Calculated properties

Compound, Space group, Case, Functional, ⁶⁹Ga quadrupolar coupling constant CQ [MHz], Voronoi spin population of the atom [electrons]
wurtzite GaN, P63mc, "Cd on Ga's site next to Mn on Ga's site, charge -1, spin 2, about Cs symmetry, nucleus: Ga with 4 N at 1.94 to 1.95 Å, 3.2 Å from the atom with the most spin, mean of 2 alike", r2SCAN on HSE06 geometries, -4.21, 0.009